1. oxygen vacancy near the a-Al2O3/a-InGa3Zn2O8 interface, 0.7 Å into the amorphous Al2O3 from interface 1, at a site bonded to 3 Al: HSE06 hybrid DFT (remark: one site in one model) net spin moment (charge state +2) 0.00 μB, shortest distance across the vacancy, Al-Al (charge state +2) 3.04 Å
2. interstitial H near the interface of Al2O3 on Al0.25Ga0.75N(0001), 3.8 Å into the amorphous Al2O3 from interface 1, the Ga face, (0001), of Al0.25Ga0.75N against Al2O3, bonded to 1 O at charge +1, bonded to 2 Al at charge -1: HSE06 hybrid DFT (remark: one site in one model) net spin moment (charge state 0) 1 μB, intrinsic atomic orbital (IAO) charge of the H atom (charge state 0) 0.00 e, largest Hirshfeld spin of one atom, on O (charge state 0) 0.30 μB
3. single chlorine atom on a suspended graphene membrane with one six-membered ring removed and the 6 pore-rim atoms replaced by nitrogen, where it lands: RPBE-D3(0) on r²SCAN+rVV10 geometries net spin moment 1 μB
4. an O vacancy with added N near the interface of amorphous SiO2 on amorphous InGaZnO4, 3.3 Å into the amorphous InGaZnO4 from interface 1: HSE06 hybrid DFT (remark: one site in one model; its depth differs with its charge) net spin moment (charge state +3) 0.00 μB, length of the N atom's shortest bond, to O (charge state +3) 1.414 Å, intrinsic atomic orbital (IAO) charge of the N atom (charge state +3) -0.17 e
5. an O vacancy with added 2 H near the interface of amorphous HfO2 on amorphous In2O3, 1.0 Å into the amorphous HfO2 from interface 1: HSE06 hybrid DFT (remark: one site in one model; the passivant doesn't stay bonded at the defect) net spin moment (charge state +4) 0.00 μB
6. a Si dangling bond (backed by two Ge and one Si) with added CH3 near the interface of HfO2/SiO2 on Si0.75Ge0.25(001) strained to Si, 0.6 Å into the Si0.75Ge0.25 from interface 4, the lower (001) face of Si0.75Ge0.25 against SiO2: HSE06 hybrid DFT (remark: one site in one model) net spin moment (charge state 0) 0.00 μB
7. interstitial H near the interface of nitrided SiO2 on the polar faces of 4H-SiC, 1.2 Å into the amorphous SiO2 from interface 2, the C face, (000-1), of 4H-SiC against nitrided SiO2, bonded to 1 N at charge +1, bonded to 1 C at charge -1: HSE06 hybrid DFT (remark: one site in one model) net spin moment (charge state +1) 0.00 μB, length of the H atom's shortest bond, to N (charge state +1) 1.029 Å, intrinsic atomic orbital (IAO) charge of the H atom (charge state +1) 0.34 e
8. trivalent germanium defect (bonded to two Ge and one O) capped with F near the (001) Ge/Al2O3 interface, 0.8 Å into the Ge from interface 1, the upper (001) face of Ge against Al2O3: HSE06 hybrid DFT (remark: one site in one model; the passivant also bonds to other atoms) net spin moment (charge state 0) 0.00 μB, length of the F atom's shortest bond, to Ge (charge state 0) 1.835 Å, intrinsic atomic orbital (IAO) charge of the F atom (charge state 0) -0.47 e
9. O vacancy near the interface of HfO2 on SiO2 on Si(001), 1.3 Å into the amorphous SiO2 from interface 4, the lower (001) face of Si against SiO2, at a site bonded to 2 Si: HSE06 hybrid DFT (remark: one site in one model) net spin moment (charge state +1) 1 μB, shortest distance across the vacancy, Si-Si (charge state +1) 3.95 Å, largest Hirshfeld spin of one atom, on Si (charge state +1) 0.57 μB
10. single Sn atom adsorbed on a suspended 2H-MoTe2 monolayer: HSE06 hybrid DFT (remark: the spin is unsure; may be a broken-symmetry spin state; such sites, shapes and spins missed their lab check) net spin moment (charge -1) 3 μB
11. Si dangling bond (backed by two N and one O) with added Cl near the interface of Si4O5N2 on Si(001), 4.1 Å into the amorphous Si4O5N2 from interface 1: HSE06 hybrid DFT (remark: one site in one model) net spin moment (charge state 0) 0.00 μB, length of the Cl atom's shortest bond, to Si (charge state 0) 2.073 Å, intrinsic atomic orbital (IAO) charge of the Cl atom (charge state 0) -0.30 e
12. O vacancy with added N near the amorphous Al2O3/amorphous SiO2 interface, 1.2 Å into the amorphous Al2O3 from interface 1: HSE06 hybrid DFT (remark: one site in one model) net spin moment (charge state +1) 0.00 μB, length of the N atom's shortest bond, to O (charge state +1) 1.536 Å, intrinsic atomic orbital (IAO) charge of the N atom (charge state +1) -0.71 e
13. titanium atom replacing hafnium in a free-standing 1T-HfSe2 monolayer: HSE06 hybrid DFT (remark: such sites, shapes and spins missed their lab check) net spin moment (charge +2) 0.0 μB, distance from the Ti atom to its nearest neighbour, Se (charge +2) 2.39 Å, Bader charge of the Ti atom (charge +2) 1.74 e, net spin moment (charge 0) 0.0 μB, distance from the Ti atom to its nearest neighbour, Se (charge 0) 2.58 Å, Bader charge of the Ti atom (charge 0) 1.82 e
14. H interstitial at SiO2/polar GaN interfaces, 2.2 Å into the GaN from interface 2, the N face, (000-1), of GaN against SiO2, bonded to 1 N at charge +1, bonded to 3 Ga at charge -1: HSE06 hybrid DFT (remark: one site in one model) net spin moment (charge state +1) 0.00 μB, length of the H atom's shortest bond, to N (charge state +1) 1.011 Å, intrinsic atomic orbital (IAO) charge of the H atom (charge state +1) 0.25 e
15. O vacancy with added F near the amorphous HfO2/amorphous SiO2 interface, 0.3 Å into the amorphous HfO2 from interface 1: HSE06 hybrid DFT (remark: one site in one model; its depth differs with its charge) net spin moment (charge state +1) 0.00 μB, length of the F atom's shortest bond, to Si (charge state +1) 1.629 Å, intrinsic atomic orbital (IAO) charge of the F atom (charge state +1) -0.49 e
16. an O vacancy with added N near the interface of amorphous Al2O3 on amorphous InGaZn4O7, 0.1 Å into the amorphous Al2O3 from interface 1: HSE06 hybrid DFT (remark: one site in one model) net spin moment (charge state +2) 1 μB, length of the N atom's shortest bond, to O (charge state +2) 1.361 Å, intrinsic atomic orbital (IAO) charge of the N atom (charge state +2) -0.47 e, largest Hirshfeld spin of one atom, on N (charge state +2) 0.66 μB